DFT results

| Formula | Symmetry | System | Functional | Remark | Result | observed |
|---|---|---|---|---|---|---|
| Ce4PtO9 | #69 | - | r2SCAN | - | magnetic moment 0.00 μB/atom | - |
| rock-salt SrO | Fm-3m | - | HSE06 | - | calculated least direct gap 4.89 eV | smallest direct gap 5.79 eV (NaCl type, single crystal, 2 K, direct gap at X point) |
| Na2CrGe8Te11 | #1 | - | r2SCAN | - | calculated band gap 0.00 eV | - |
| CaIn2SnN4 | Pmn21 | (110) surface | the study of adsorption in HSE06 (starting from r2SCAN+rVV10's structures) | - | adsorption energy of O by HSE06 1.84 eV; adsorption energy of S by HSE06 -0.55 eV; adsorption energy of O less that of S by HSE06 2.39 eV | - |
| alpha′-gallium(III) sulfide | #9 | phosphorus atom occupying a sulfur lattice site | the study of a defect (r2SCAN, along one configuration coordinate) | - | room-temperature width of the acceptor's emission band 0.37 eV; defect's Huang-Rhys factor 10.4 | - |
| Sr7V4O17 | #166 | - | r2SCAN+rVV10 | - | magnetic moment 0.00 μB/atom | - |
| NbSeS | #164 | - | r2SCAN+rVV10 | the magnetic order is undecided | magnetic moment 0.28 μB/atom | - |
| Na2Ca11Mg21Ga2O36 | P3m1 | (10-10) surface | r2SCAN | may be polar | surface energy 2.12 J/m2 | - |
| monoclinic Mo8O23 | #13 | - | r2SCAN+U | - | largest atomic moment 0.08 μB; magnetisation 0.00 T; lead of parallel spins over the best other order 6 meV per magnetic atom | - |
| ZrO2 | Pbcn | - | r2SCAN | - | shear modulus 63 GPa; Young's modulus 164 GPa | ZrO2 (phase not stated): shear modulus 95 GPa (ceramic, 298 K, dense, CaO-stabilised), Young's modulus 210 GPa (ceramic, sintered) |
| CrVO5 | P21/m | - | r2SCAN+U+rVV10 | - | volume 11.0 Å³/atom | - |
| CaCdTe2 | #33 | - | r2SCAN+rVV10 | - | calculated least direct gap 1.03 eV | - |
| Ag2S (silver sulfide) | #63 | - | r2SCAN | - | calculated band gap 1.49 eV | Ag2S (α): band gap 1.0 eV (approximate) |
| MgNi8Zn11Ge4 | #44 | - | HSE06 | - | calculated band gap 0.00 eV | - |
| BaY4Ga4 | #59 | - | r2SCAN+rVV10 | - | formation energy -0.65 eV/atom | - |
| GaMo3Te3 | P63/m | - | r2SCAN | - | density 7.06 g/cm³; energy above competing phases 81 meV/atom; cohesive energy 4.01 eV/atom | - |